Simulation summary

r2SCAN on HSE06 geometries gives Al on Hf's site next to W on Hf's site in monoclinic HfO2 in P21/c (charge -2, spin 3/2, about C1 symmetry, nucleus: W with 6 O at 2.02 to 2.23 Å, part of the defect and with the most spin) a net spin on the atom (in its Voronoi cell) of 2.215 electrons.
PBEsol on HSE06 geometries predicts that the B_{Si}–Be_{Si} complex in 4H-SiC (4H polytype, charge 0, spin 1/2, on the hexagonal site of Si and the hexagonal site of Si, about C1 symmetry, nucleus: Si with 4 C at 1.87 to 1.90 Å, 1.87 Å from the atom with the most spin) (remark: the cell is far too small for this state) has a net spin on the atom (in its Voronoi cell) of 0.002 electrons.